{"compound": "BiInS", "space_group": "P2₁/m, no. 11", "method": "PBEsol", "avg. NN distance at the Bi site (3 neighbors) [angstrom]": 3.066}